{"compound": "GaAl6BSb8", "space_group": "P-42m", "method": "PET-OMAD-S (machine-learned potential)", "shear modulus (Hill average) [GPa]": 29.13, "Young's modulus (Hill average) [GPa]": 74.20, "elastic constant C11 [GPa]": 82.75, "elastic constant C12 [GPa]": 40.77, "elastic constant C13 [GPa]": 41.35, "elastic constant C33 [GPa]": 79.64}